Calculated properties

Within r²SCAN, hexagonal ScFeRu2B2 (P-6m2) is found to have a modulus of rigidity (G) of 69 GPa and a tensile modulus of 181 GPa.

Within r²SCAN, orthorhombic Fe5Sn (Cmmm) is found to have a total magnetic moment per atom of 2.18 μB per atom.